Ga2In2ZnO7 (space group #194)
functional: r²SCAN
ΔEf: -1.77 eV/atom

AlRuSc2(110) slab (space group #225)
functional: r2SCAN+rVV10
surface energy: 1.78 J m⁻²

ErKS2 (space group #166)
functional: r²SCAN
ΔEf: -2.19 eV/atom

Sr4Ca2Se3Cl6 (space group C2/m)
functional: r2SCAN+rVV10
mean atomic volume: 28.7 Å^3/atom